First-principles data

compound  system  functional  remark  lower limit of log_10[R_uptake(Mo(110))/R_uptake(SiO2)] at 400 °C  lower limit of log_10[R_uptake(Mo(110))/R_uptake(SiO2)] at 550 °C  upper end of the range of log10(rate on Mo(110) / rate on SiO2) for uptake at 400 °C  upper end of the range of log10(rate on Mo(110) / rate on SiO2) for uptake at 550 °C
clean Mo(110) vs. amorphous SiO2 with 4.1 OH/nm²  initial uptake of MoCl5 after the inhibitor hexafluoroacetylacetone (enol) (100 Pa; a full layer wherever it stays), 10 Pa precursor partial pressure  transition-state theory on r2SCAN+rVV10 (no better than guessing on published processes)  this method missed its lab check on sticking probabilities; first steps on ideal surfaces, not a film's selectivity; one patch of a glass that a learned potential made; the limits are for a further step that takes 1 s or no time; the slab has a lower form; this approach missed its lab check on selectivity; uptake on Mo(110) is rough; uptake on SiO2 may be too low  -7.3  -8.5  -4.8  -4.0